DFT results

Q: What does HSE06 on r2SCAN geometries give for an In atom (bonded to 6 O; to 5 O without the defect; 3.65 Å from the defect) at an O vacancy (charge +2; the missing O was bonded to 4 In; nearest metals In at 1.8 Å, In at 2.4 Å, In at 2.9 Å, In at 3.0 Å and Zn at 3.2 Å) in a-InZnO (In:Zn = 5:1) (remark: such values missed their lab check, which had only other elements; a learned potential made the glass)?
A: The quadrupole coupling C_Q of ¹¹⁵In is -267 MHz.

Q: What does HSE06 on r2SCAN geometries give for an In atom (with a share of the trapped electrons; neighbours O at 2.11, 2.13, 2.38 and 2.56 Å; nearest metal In at 2.81 Å; 1.45 Å from the defect) at an O vacancy with one H 2.2 Å away (charge -1; as H on metal; the missing O was bonded to 2 In and 1 Ga; the metals nearest to the vacant site are In at 1.4 Å, In at 1.9 Å, Ga at 2.9 Å, Zn at 3.0 Å and Ga at 3.1 Å) in low-density amorphous structure of InGaZnO₄ at 5.53 grams per cubic centimetre (remark: such values missed their lab check, which had only other elements; a learned potential made the glass; it may ionize in a larger cell; metals trap two of the electrons, and in HSE06 such forms are almost never as stable as charge +1; the sign means little, as η is near 1)?
A: The quadrupole coupling C_Q of ¹¹⁵In is -377 MHz and the field-gradient asymmetry η is 0.98.

Q: What does HSE06 on r2SCAN geometries give for an In atom (with a share of the trapped electrons; neighbours O at 2.11, 2.12, 2.24 and 2.39 Å; nearest metal Ga at 2.65 Å; 3.33 Å from the defect) at interstitial H (charge -1; as a hydroxyl; nearest metals In at 2.4 Å, Ga at 2.4 Å, In at 2.6 Å, In at 2.6 Å and In at 3.1 Å) in amorphous In-Ga oxide (In:Ga = 2:1) (remark: such values missed their lab check, which had only other elements; a learned potential made the glass; metals trap two of the electrons, and in HSE06 such forms are almost never as stable as charge +1; includes a lasting rearrangement of the glass; the sign means little, as η is near 1)?
A: The quadrupole coupling C_Q of ¹¹⁵In is -350 MHz and the field-gradient asymmetry η is 1.

Task: estimate the DFT (r2SCAN) result for an In atom (neighbours O at 2.08, 2.08, 2.10, 2.14 and 2.28 Å; nearest metal In at 3.03 Å; 2.28 Å from the defect) at an O vacancy (charge +2; the missing O was bonded to 1 In and 2 Ga; nearest metals Ga at 2.1 Å, In at 2.3 Å, Ga at 2.4 Å, Ga at 3.0 Å and In at 3.5 Å) in a-InGaO (In:Ga = 1:1) (remark: such values missed their lab check, which had only other elements; a learned potential made the glass).
Answer: quadrupole coupling C_Q of ¹¹⁵In 295 MHz and field-gradient asymmetry η 0.35

Q: What does LAK on r2SCAN geometries give for an In atom (bonded to 6 O; 3.90 Å from the defect) at interstitial H (charge +1; as a hydroxyl; nearest metals In at 2.4 Å, In at 2.7 Å, In at 2.8 Å, In at 2.9 Å and In at 3.7 Å) in non-crystalline In₂O₃ (remark: such values missed their lab check, which had only other elements; a learned potential made the glass; the sign means little, as η is near 1)?
A: The quadrupole coupling C_Q of ¹¹⁵In is -249 MHz.

Task: estimate the HSE06 on r2SCAN geometries result for an In atom (bonded to 4 O; to 5 O without the defect; 2.33 Å from the defect) at an O vacancy holding two H (charge +2; as one H on metal and a hydroxyl; the missing O was bonded to 1 In, 1 Ga and 1 Zn; nearest metals Zn at 1.9 Å, Ga at 1.9 Å, In at 2.3 Å, Ga at 3.3 Å and In at 3.7 Å) in amorphous mixed oxide of indium, gallium and zinc in the atomic proportions 3:2:1 (remark: such values missed their lab check, which had only other elements; a learned potential made the glass).
Answer: quadrupole coupling C_Q of ¹¹⁵In -221 MHz

Q: What does r2SCAN with semicore states give for an In atom (bonded to 5 O at 2.10 to 2.16 Å) in a-InZnO (In:Zn = 2:1) (pristine structure from quench run 4) (remark: such values missed their lab check, which had only other elements; a learned potential made the glass)?
A: The quadrupole coupling C_Q of ¹¹⁵In is 163 MHz.

Q: What does LAK on r2SCAN geometries give for an In atom (bonded to 6 O; 3.74 Å from the defect) at interstitial H (charge +1; as a hydroxyl; nearest metals Ga at 2.4 Å, In at 2.6 Å, In at 2.7 Å, In at 3.4 Å and In at 3.6 Å) in a-InGaO (In:Ga = 3:1) (remark: such values missed their lab check, which had only other elements; a learned potential made the glass)?
A: The quadrupole coupling C_Q of ¹¹⁵In is -220 MHz.